Calculated properties

With BEEF-vdW on rescaled rev-vdW-DF2 geometries, we obtain for subsurface interstitial F under the Co/Si-terminated CoSi(100) surface (1.3 F atoms/nm², most stable site up to 2.15 Å deep) (remark: the same calculation in rev-vdW-DF2 missed its lab check on pure metals; the clean slab may be magnetic) a fluorine incorporation energy for μ_F = E(HF) − ½ E(H₂) (gas-phase references, negative if exothermic) of 4.09 eV. Calculations on subsurface interstitial B under the ferromagnetic Ni(100) surface (areal boron concentration 1.8 nm⁻², lowest-energy configuration with the atom in the first 2.15 Å below the surface) with BEEF-vdW on rescaled rev-vdW-DF2 geometries (remark: the same calculation in rev-vdW-DF2 missed its lab check on pure metals; a host atom moved far off its site) yield an energy change on absorbing one boron atom from BH₃ gas, leaving 3/2 H₂ in the gas phase (negative if energy is released) of -1.22 eV and a relative energy (on-surface boron taken as zero) of 0.23 eV. Calculations on subsurface interstitial S under the Si/Ti-terminated TiSi(210) surface (axes b < c < a, 1.0 S atoms/nm², most stable site 2.15 to 4.3 Å deep) with r2SCAN+rVV10 on rescaled rev-vdW-DF2 geometries (remark: the same calculation in rev-vdW-DF2 missed its lab check on pure metals; metastable, as a structure with a displaced host atom lies over 1 eV lower) yield an energy change on absorbing S from H₂S(g) and releasing H₂(g) (negative if energetically favourable) of 2.43 eV and a relative energy (on-surface sulfur taken as zero) of 4.47 eV. With r2SCAN+rVV10 on rescaled rev-vdW-DF2 geometries, we obtain for subsurface interstitial S under the Si-terminated hexagonal MoSi2(10-11) surface (1.4 S atoms/nm², most stable site up to 2.15 Å deep) (remark: the same calculation in rev-vdW-DF2 missed its lab check on pure metals; a host atom moved far off its site; metastable, as a structure with a displaced host atom lies over 1 eV lower) an energy change on absorbing S from H₂S(g) and releasing H₂(g) (negative if energetically favourable) of 3.97 eV and a relative energy (on-surface sulfur taken as zero) of 5.57 eV. With r2SCAN+rVV10 on rescaled rev-vdW-DF2 geometries, we obtain for interstitial S in the Ti(0001) subsurface (areal sulfur concentration 1.9 nm⁻², lowest-energy configuration with the atom in the first 2.15 Å below the surface) (remark: the same calculation in rev-vdW-DF2 missed its lab check on pure metals; magnetic, but relaxed without spin) an energy change on absorbing S from H₂S(g) and releasing H₂(g) (negative if energetically favourable) of -2.34 eV and a relative energy (on-surface sulfur taken as zero) of 1.39 eV. Calculations on interstitial B in the Mo(100) subsurface (1.3 boron atoms per nm², in the most stable of the sites lying 2.15 to 4.3 Å under the surface) with RPBE on rescaled rev-vdW-DF2 geometries (remark: the same calculation in rev-vdW-DF2 missed its lab check on pure metals) yield an energy change on absorbing one boron atom from BH₃ gas, leaving 3/2 H₂ in the gas phase (negative if energy is released) of 0.42 eV and a relative energy (on-surface boron taken as zero) of 2.50 eV. With rev-vdW-DF2, we obtain for subsurface S_i in NiSi₂(111) (Si termination) (areal sulfur concentration 2.0 nm⁻², lowest-energy configuration with the atom in the first 2.58 Å below the surface) (remark: this method missed its lab check on pure metals; a host atom moved far off its site; metastable, as a structure with a displaced host atom lies lower) an energy change on absorbing S from H₂S(g) and releasing H₂(g) (negative if energetically favourable) of 2.71 eV and a relative energy (on-surface sulfur taken as zero) of 3.75 eV. With r2SCAN+rVV10 on rescaled rev-vdW-DF2 geometries, we obtain for interstitial S in the Ta(110) subsurface (areal sulfur concentration 1.6 nm⁻², lowest-energy configuration with the atom in the first 2.15 Å below the surface) (remark: the same calculation in rev-vdW-DF2 missed its lab check on pure metals; a host atom moved far off its site) an energy change on absorbing S from H₂S(g) and releasing H₂(g) (negative if energetically favourable) of -0.59 eV and a relative energy (on-surface sulfur taken as zero) of 3.09 eV. Calculations on interstitial B in the Ru(10-10) subsurface (1.4 boron atoms per nm², in the most stable of the sites lying 2.15 to 4.3 Å under the surface) with r2SCAN+rVV10 on rescaled rev-vdW-DF2 geometries (remark: the same calculation in rev-vdW-DF2 missed its lab check on pure metals) yield an energy change on absorbing one boron atom from BH₃ gas, leaving 3/2 H₂ in the gas phase (negative if energy is released) of 0.02 eV and a relative energy (on-surface boron taken as zero) of 1.43 eV. Calculations on subsurface interstitial S under the Co/Si-terminated CoSi2(110) surface (1.2 S atoms/nm², most stable site 2.15 to 4.3 Å deep) with BEEF-vdW on rescaled rev-vdW-DF2 geometries (remark: the same calculation in rev-vdW-DF2 missed its lab check on pure metals; a host atom moved far off its site) yield an energy change on absorbing S from H₂S(g) and releasing H₂(g) (negative if energetically favourable) of 3.42 eV and a relative energy (on-surface sulfur taken as zero) of 4.57 eV. Calculations on subsurface interstitial P under the Si-terminated C49-TiSi2(021) surface (axes a < c < b, 1.2 P atoms/nm², most stable site up to 2.37 Å deep) with r2SCAN+rVV10 on rescaled rev-vdW-DF2 geometries (remark: the same calculation in rev-vdW-DF2 missed its lab check on pure metals; the real surface would probably be partly covered by its own adatoms; a host atom moved far off its site; metastable, as a structure with a displaced host atom lies over 1 eV lower) yield an energy change on absorbing one phosphorus atom from PH₃ gas, leaving 3/2 H₂ in the gas phase (negative if energy is released) of 2.72 eV and a relative energy (on-surface phosphorus taken as zero) of 3.99 eV. Calculations on subsurface F_i in IrSi(011) (Si termination) (axes b < a < c, 1.3 F atoms/nm², most stable site 2.15 to 4.3 Å deep) with BEEF-vdW on rescaled rev-vdW-DF2 geometries (remark: the same calculation in rev-vdW-DF2 missed its lab check on pure metals; a whole plane shifted sideways, so it may depend on the slab's size) yield a fluorine incorporation energy for μ_F = E(HF) − ½ E(H₂) (gas-phase references, negative if exothermic) of 3.10 eV and a relative energy (on-surface fluorine taken as zero) of 4.76 eV.